Simulation summary

Cu(i)–N(O) in α-alumina (charge +2, spin 1, about C1 symmetry, nucleus: Al with 5 O at 1.83 to 1.99 Å and 1 N at 2.03 Å, 3.65 Å from the atom with the most spin) was studied in r2SCAN on HSE06 geometries, where its ²⁷Al quadrupolar coupling constant equals -3.85 MHz and its net spin within the atom's Voronoi cell equals 0.011 electrons.

Zr(Al)–Si(Al) in wurtzite aluminum nitride [P63mc, hexagonal] (charge +1, spin 1/2, about C1 symmetry, nucleus: Al with 4 N at 1.86 to 1.89 Å, 3.14 Å from the atom with the most spin) was studied in r2SCAN on HSE06 geometries, where its ²⁷Al quadrupolar coupling constant equals -2.00 MHz and its net spin within the atom's Voronoi cell equals 0.011 electrons.